Simulation summary

Within HSE06 ΔSCF on r2SCAN+rVV10 geometries, a surface In atom (bonded to 5 O, and to Cl of the adsorbate; 0.8 Å below the adsorbate-free surface's top heavy atom; one of 2 alike) beside reacted SiH2Cl2 (split into ClH2Si (on O) and Cl (on In)) on bare (111) surface of cubic bixbyite In2O3 (at a coverage of 0.56/nm²) (remark: its lab check passed, but had no case like this; its calibration, in a metal, may not carry over; other products may be lower) is found to have a binding energy Eb of the indium 3d5/2 level with respect to the vacuum level of the surface without adsorbates (calibrated to one measured line) of 449.33 eV.

Within PBEsol ΔSCF on r2SCAN+rVV10 geometries, a surface In atom (bonded to 3 P, and to Cl of the adsorbate; 0.3 Å below the adsorbate-free surface's top heavy atom) beside reacted SiCl4 (split into Cl3Si (on P) and Cl (on In)) on pristine InP(110) (at a coverage of 0.68/nm²) (remark: its lab check passed, but had no case like this; its calibration, in a metal, may not carry over; other products may be lower) is found to have a binding energy Eb of the indium 3d5/2 level with respect to the vacuum level of the surface without adsorbates (calibrated to one measured line) of 449.19 eV.